{"compound": "Ni6TaSb", "space_group": "Cmmm", "method": "DFT-LDA", "remark": "doubtful: it includes the strain energy of another functional's geometry", "energy of formation [eV per atom]": -0.26}